Simulation summary

* PbSnSSe (space group R3m), (11-20) surface, 10.7 Å film: HSE06@PBE electron affinity 3.80 eV